When PtZn4 [I4/m, No. 87] is calculated with r²SCAN, the r2SCAN plasma frequency is 6.70 eV, the r2SCAN resistivity of a square wire of width 8 nm at 300 K is 21.3 micro-ohm cm, the r2SCAN electron-phonon resistivity at 77 K in the Ziman approximation is 2.09 micro-ohm cm, the electron transport lifetime τtr at 300 K (Drude model, r2SCAN) is 10.3 fs, the phonon-limited temperature coefficient of resistivity α (r2SCAN, 300 K) is 0.348 % per K and the resistivity anisotropy ρ_max/ρ_min is 1.10.
We ran the bands' velocities (r2SCAN, with PBEsol's spin-orbit correction) on CsCl-type IrAl (spin-orbit: if heavy) and found that its r2SCAN plasma frequency is 3.97 eV.
We ran the bands' velocities (r2SCAN, with PBEsol's spin-orbit correction) on RuPtAl2 [P4/mmm] and found that its r2SCAN plasma frequency is 5.00 eV.
When TaZn2 Laves phase is calculated with the bands' velocities (r2SCAN, with PBEsol's spin-orbit correction), the r2SCAN plasma frequency is 2.74 eV.
We ran the bands' velocities (r2SCAN, with PBEsol's spin-orbit correction) on Ca2PtAg [Fm-3m, No. 225] (spin-orbit: if heavy) and found that its r2SCAN plasma frequency is 5.12 eV.
When Hf2Te [C2/m, No. 12] is calculated with r²SCAN, the r2SCAN plasma frequency is 2.11 eV, the r2SCAN resistivity of a square wire of width 8 nm at 300 K is 84.4 micro-ohm cm, the r2SCAN electron-phonon resistivity at 77 K in the Ziman approximation is 23.74 micro-ohm cm, the electron transport lifetime τtr at 300 K (Drude model, r2SCAN) is 9.5 fs, the phonon-limited temperature coefficient of resistivity α (r2SCAN, 300 K) is 0.345 % per K and the r2SCAN electrical resistivity anisotropy ratio (max/min) is 3.24.
We ran r²SCAN on Sc3ZnAl7Ge [Cmcm, No. 63] and found that its r2SCAN plasma frequency is 3.82 eV, its r2SCAN resistivity of a square wire of width 8 nm at 300 K is 22.1 micro-ohm cm, its r2SCAN electron-phonon resistivity at 77 K in the Ziman approximation is 1.71 micro-ohm cm, its electron transport lifetime τtr at 300 K (Drude model, r2SCAN) is 19.7 fs, its phonon-limited temperature coefficient of resistivity α (r2SCAN, 300 K) is 0.394 % per K and its r2SCAN electrical resistivity anisotropy ratio (max/min) is 7.72.
When Hf2InC [R-3m] (spin-orbit: if heavy) is calculated with the bands' velocities (r2SCAN, with PBEsol's spin-orbit correction), the r2SCAN plasma frequency is 4.16 eV.
When Cu2ZnBeTe4 [I-42m] (spin-orbit: if heavy) is calculated with the bands' velocities (r2SCAN, with PBEsol's spin-orbit correction), the r2SCAN plasma frequency is 3.35 eV.
When RhIr3O8 [Cmmm, No. 65] (spin-orbit: if heavy) is calculated with the bands' velocities (r2SCAN, with PBEsol's spin-orbit correction), the r2SCAN plasma frequency is 2.61 eV.
We ran r²SCAN on Hf2TiN2 [C2/m, No. 12] and found that its r2SCAN plasma frequency is 3.38 eV, its r2SCAN resistivity of a square wire of width 8 nm at 300 K is 46.7 micro-ohm cm, its r2SCAN electron-phonon resistivity at 77 K in the Ziman approximation is 4.16 micro-ohm cm, its electron transport lifetime τtr at 300 K (Drude model, r2SCAN) is 11.7 fs, its phonon-limited temperature coefficient of resistivity α (r2SCAN, 300 K) is 0.426 % per K and its resistivity anisotropy ρ_max/ρ_min is 2.42.
When Ni3PdSi4 [P21/m] is calculated with r²SCAN, the r2SCAN plasma frequency is 5.05 eV, the r2SCAN resistivity of a square wire of width 8 nm at 300 K is 19.3 micro-ohm cm, the r2SCAN electron-phonon resistivity at 77 K in the Ziman approximation is 1.86 micro-ohm cm, the Drude transport lifetime τtr at T = 300 K is 13.6 fs, the phonon-limited temperature coefficient of resistivity α (r2SCAN, 300 K) is 0.380 % per K and the r2SCAN electrical resistivity anisotropy ratio (max/min) is 1.33.
We ran the bands' velocities (r2SCAN, with PBEsol's spin-orbit correction) on HfTiAl5Si [Pmm2] (spin-orbit: if heavy) and found that its r2SCAN plasma frequency is 3.26 eV.
We ran r²SCAN on Sc8ZrN6 [R-3] and found that its r2SCAN plasma frequency is 3.22 eV, its r2SCAN resistivity of a square wire of width 8 nm at 300 K is 31.7 micro-ohm cm, its r2SCAN electron-phonon resistivity at 77 K in the Ziman approximation is 1.19 micro-ohm cm, its electron transport lifetime τtr at 300 K (Drude model, r2SCAN) is 19.5 fs, its phonon-limited temperature coefficient of resistivity α (r2SCAN, 300 K) is 0.473 % per K and its r2SCAN electrical resistivity anisotropy ratio (max/min) is 5.85.
We ran r²SCAN on Zr5Si4 [P41212] and found that its r2SCAN plasma frequency is 2.25 eV, its r2SCAN resistivity of a square wire of width 8 nm at 300 K is 95.2 micro-ohm cm, its r2SCAN electron-phonon resistivity at 77 K in the Ziman approximation is 10.00 micro-ohm cm, its electron transport lifetime τtr at 300 K (Drude model, r2SCAN) is 11.7 fs, its phonon-limited temperature coefficient of resistivity α (r2SCAN, 300 K) is 0.384 % per K and its r2SCAN electrical resistivity anisotropy ratio (max/min) is 2.21.
We ran r²SCAN on Ti5HgB8 [P-6m2] and found that its r2SCAN plasma frequency is 2.71 eV, its r2SCAN resistivity of a square wire of width 8 nm at 300 K is 28.8 micro-ohm cm, its r2SCAN electron-phonon resistivity at 77 K in the Ziman approximation is 2.27 micro-ohm cm, its electron transport lifetime τtr at 300 K (Drude model, r2SCAN) is 32.8 fs, its phonon-limited temperature coefficient of resistivity α (r2SCAN, 300 K) is 0.422 % per K and its r2SCAN electrical resistivity anisotropy ratio (max/min) is 18.23.
We ran the bands' velocities (r2SCAN, with PBEsol's spin-orbit correction) on antiperovskite Lu3InN [Pm-3m] (spin-orbit: if heavy) and found that its r2SCAN plasma frequency is 3.35 eV.
When Hf3Be4C5 [R-3m, No. 166] is calculated with r²SCAN, the r2SCAN plasma frequency is 3.09 eV, the r2SCAN resistivity of a square wire of width 8 nm at 300 K is 60.3 micro-ohm cm, the r2SCAN electron-phonon resistivity at 77 K in the Ziman approximation is 7.21 micro-ohm cm, the electron transport lifetime τtr at 300 K (Drude model, r2SCAN) is 9.2 fs, the phonon-limited TCR at 300 K is 0.410 % per K and the r2SCAN electrical resistivity anisotropy ratio (max/min) is 7.46.
We ran r²SCAN on Mg10N [C2/m, No. 12] and found that its r2SCAN plasma frequency is 4.70 eV, its r2SCAN resistivity of a square wire of width 8 nm at 300 K is 22.9 micro-ohm cm, its r2SCAN electron-phonon resistivity at 77 K in the Ziman approximation is 1.40 micro-ohm cm, its electron transport lifetime τtr at 300 K (Drude model, r2SCAN) is 18.4 fs, its phonon-limited temperature coefficient of resistivity α (r2SCAN, 300 K) is 0.389 % per K and its resistivity anisotropy ρ_max/ρ_min is 1.65.
We ran r²SCAN on DyNiSn [Pnma, No. 62] and found that its r2SCAN plasma frequency is 3.53 eV, its r2SCAN resistivity of a square wire of width 8 nm at 300 K is 38.8 micro-ohm cm, its phonon-limited electrical resistivity at 77 K from the Ziman formula is 7.49 micro-ohm cm, its electron transport lifetime τtr at 300 K (Drude model, r2SCAN) is 10.2 fs, its phonon-limited temperature coefficient of resistivity α (r2SCAN, 300 K) is 0.348 % per K and its r2SCAN electrical resistivity anisotropy ratio (max/min) is 1.96.
We ran the bands' velocities (r2SCAN, with PBEsol's spin-orbit correction) on HfZrRu2 [Fm-3m, No. 225] (spin-orbit: if heavy) and found that its r2SCAN plasma frequency is 4.09 eV.
We ran r²SCAN on Zr9O2N4 [P-3c1, No. 165] and found that its r2SCAN plasma frequency is 2.72 eV, its r2SCAN resistivity of a square wire of width 8 nm at 300 K is 62.1 micro-ohm cm, its r2SCAN electron-phonon resistivity at 77 K in the Ziman approximation is 6.38 micro-ohm cm, its electron transport lifetime τtr at 300 K (Drude model, r2SCAN) is 10.4 fs, its phonon-limited TCR at 300 K is 0.410 % per K and its r2SCAN electrical resistivity anisotropy ratio (max/min) is 1.56.
When Ti3CN2 [C2/m, No. 12] is calculated with r²SCAN, the r2SCAN plasma frequency is 5.62 eV, the r2SCAN resistivity of a square wire of width 8 nm at 300 K is 28.8 micro-ohm cm, the r2SCAN electron-phonon resistivity at 77 K in the Ziman approximation is 0.81 micro-ohm cm, the electron transport lifetime τtr at 300 K (Drude model, r2SCAN) is 9.5 fs, the phonon-limited TCR at 300 K is 0.484 % per K and the r2SCAN electrical resistivity anisotropy ratio (max/min) is 1.42.
When Zr2BeBN [R-3m] is calculated with r²SCAN, the r2SCAN plasma frequency is 3.85 eV, the r2SCAN resistivity of a square wire of width 8 nm at 300 K is 35.7 micro-ohm cm, the phonon-limited electrical resistivity at 77 K from the Ziman formula is 0.66 micro-ohm cm, the electron transport lifetime τtr at 300 K (Drude model, r2SCAN) is 26.8 fs, the phonon-limited temperature coefficient of resistivity α (r2SCAN, 300 K) is 0.485 % per K and the r2SCAN electrical resistivity anisotropy ratio (max/min) is 1.29.
We ran the bands' velocities (r2SCAN, with PBEsol's spin-orbit correction) on Ac2Cd3Al5 [P-4m2, No. 115] (spin-orbit: if heavy) and found that its r2SCAN plasma frequency is 3.60 eV.
We ran r²SCAN on Ti2NbB6 [R-3m, No. 166] and found that its r2SCAN plasma frequency is 6.14 eV, its r2SCAN resistivity of a square wire of width 8 nm at 300 K is 17.7 micro-ohm cm, its phonon-limited electrical resistivity at 77 K from the Ziman formula is 0.21 micro-ohm cm, its electron transport lifetime τtr at 300 K (Drude model, r2SCAN) is 22.5 fs, its phonon-limited temperature coefficient of resistivity α (r2SCAN, 300 K) is 0.521 % per K and its r2SCAN electrical resistivity anisotropy ratio (max/min) is 1.05.
We ran r²SCAN on SmNi2P2 [I4/mmm, No. 139] and found that its r2SCAN plasma frequency is 4.46 eV, its r2SCAN resistivity of a square wire of width 8 nm at 300 K is 25.4 micro-ohm cm, its r2SCAN electron-phonon resistivity at 77 K in the Ziman approximation is 2.42 micro-ohm cm, its electron transport lifetime τtr at 300 K (Drude model, r2SCAN) is 14.2 fs, its phonon-limited temperature coefficient of resistivity α (r2SCAN, 300 K) is 0.376 % per K and its r2SCAN electrical resistivity anisotropy ratio (max/min) is 1.65.
We ran the bands' velocities (r2SCAN, with PBEsol's spin-orbit correction) on Pt2HfAl [P63/mmc, No. 194] (spin-orbit: if heavy) and found that its r2SCAN plasma frequency is 3.96 eV.
When Y3Sb2Te [Immm, No. 71] (spin-orbit: if heavy) is calculated with the bands' velocities (r2SCAN, with PBEsol's spin-orbit correction), the r2SCAN plasma frequency is 3.87 eV.
When ScTiNbB6 [P63/mmc, No. 194] is calculated with r²SCAN, the r2SCAN plasma frequency is 3.86 eV, the r2SCAN resistivity of a square wire of width 8 nm at 300 K is 29.8 micro-ohm cm, the r2SCAN electron-phonon resistivity at 77 K in the Ziman approximation is 0.32 micro-ohm cm, the electron transport lifetime τtr at 300 K (Drude model, r2SCAN) is 41.2 fs, the phonon-limited temperature coefficient of resistivity α (r2SCAN, 300 K) is 0.519 % per K and the r2SCAN electrical resistivity anisotropy ratio (max/min) is 1.41.
When TiNbB4 [P6/mmm, No. 191] is calculated with r²SCAN, the r2SCAN plasma frequency is 6.52 eV, the r2SCAN resistivity of a square wire of width 8 nm at 300 K is 16.6 micro-ohm cm, the r2SCAN electron-phonon resistivity at 77 K in the Ziman approximation is 0.29 micro-ohm cm, the electron transport lifetime τtr at 300 K (Drude model, r2SCAN) is 17.7 fs, the phonon-limited temperature coefficient of resistivity α (r2SCAN, 300 K) is 0.506 % per K and the r2SCAN electrical resistivity anisotropy ratio (max/min) is 1.06.
We ran the bands' velocities (r2SCAN, with PBEsol's spin-orbit correction) on Hf8ReOs7 [Pm-3m, No. 221] (spin-orbit: if heavy) and found that its r2SCAN plasma frequency is 4.07 eV.